According to DFT (r2SCAN), Y4BiTiTe4 in I4/m (wavelength: 633, thickness: 10) has a colour coordinate b* of -8, a C* (CIE L*C*h) of 8, a solar-weighted absorptance of a planar surface of 56 %, a visible light transmission (VLT) at 10 nm film thickness of 61 %, a ⟨σ_abs⟩/V over the 400–700 nm band for a small sphere in H₂O of 14.4 μm² per μm³ and a ⟨σ_abs⟩/V over the 700–1350 nm band for a small sphere in H₂O of 16.9 μm² per μm³. At the DFT-PBEsol level, tetragonal K14Cu30Au15 intermetallic in P4/mmm, #123 (wavelength: 633, thickness: 10) shows a colour coordinate b* of -10, a C* (CIE L*C*h) of 10, a solar-weighted absorptance of a planar surface of 49 %, a visible light transmission (VLT) at 10 nm film thickness of 40 %, a width of the photon-energy interval showing hyperbolic behaviour of 0.05 eV and a reflectance difference between polarizations at 633 nm of 7 points. At the r2SCAN+rVV10 level, orthorhombic Au6Ge5S9 in P222_1, #17 (wavelength: 555, thickness: 200) shows a colour coordinate b* of 11, a C* (CIE L*C*h) of 15, a solar-weighted absorptance of a planar surface of 63 %, a visible light transmission (VLT) at 200 nm film thickness of 0.00 %, a width of the photon-energy interval showing hyperbolic behaviour of 0.00 eV and a reflectance difference between polarizations at 555 nm of 7 points. According to DFT-PBEsol, orthorhombic praseodymium aluminum germanide (Pr2AlGe4) in Pnma, #62 (wavelength: 633, thickness: 10) has a colour coordinate b* of 2, a C* (CIE L*C*h) of 2, a solar-weighted absorptance of a planar surface of 37 %, a visible light transmission (VLT) at 10 nm film thickness of 19 %, a width of the photon-energy interval showing hyperbolic behaviour of 0.00 eV and a reflectance difference between polarizations at 633 nm of 3 points. At the DFT (r2SCAN) level, monoclinic Cu22OTe16 in Cm, #8 (wavelength: 633, thickness: 10) shows a colour coordinate b* of -12, a C* (CIE L*C*h) of 13, a solar-weighted absorptance of a planar surface of 55 %, a visible light transmission (VLT) at 10 nm film thickness of 62 %, a width of the photon-energy interval showing hyperbolic behaviour of 0.00 eV and a reflectance difference between polarizations at 633 nm of 9 points. At the DFT (r2SCAN) level, hexagonal technetium osmium carbide (Tc2Os3C) in P-6m2, #187 (wavelength: 633, thickness: 10) shows a colour coordinate b* of -7, a C* (CIE L*C*h) of 7, a solar-weighted absorptance of a planar surface of 40 %, a visible light transmission (VLT) at 10 nm film thickness of 15 %, a width of the photon-energy interval showing hyperbolic behaviour of 0.15 eV and a reflectance difference between polarizations at 633 nm of 4 points. According to DFT-PBEsol, hexagonal niobium selenide (NbSe2) in P6_3/mmc, #194 (wavelength: 633, thickness: 10) has a colour coordinate b* of -6, a C* (CIE L*C*h) of 6, a solar-weighted absorptance of a planar surface of 64 %, a visible light transmission (VLT) at 10 nm film thickness of 40 %, a width of the photon-energy interval showing hyperbolic behaviour of 0.00 eV and a reflectance difference between polarizations at 633 nm of 2 points. At the DFT (r2SCAN) level, 1T-SiTe2 (wavelength: 1240, thickness: 10) shows a colour coordinate b* of -3, a C* (CIE L*C*h) of 12, a solar-weighted absorptance of a planar surface of 59 %, a visible light transmission (VLT) at 10 nm film thickness of 41 %, a width of the photon-energy interval showing hyperbolic behaviour of 0.15 eV and a reflectance difference between polarizations at 1240 nm of 21 points.